At the rev-vdW-DF2 level, CH3CH(CH2)OH on Ni(111) shows a shortest interfacial C–Ni bond, adsorbate C to surface Ni of 1.96 angstrom, a shortest interfacial O–Ni bond, adsorbate O to surface Ni of 2.05 angstrom, a longest C-C bond length in the adsorbate of 1.52 angstrom and an internal C-O bond length of the adsorbate of 1.47 angstrom.